First-principles data

## rhombohedral InSbTe<sub>3</sub> (R3m, #160), uniaxial [11-20] strain of -1%
PBE+D3(BJ) results
strain averaged over the two transverse directions: 0.345 %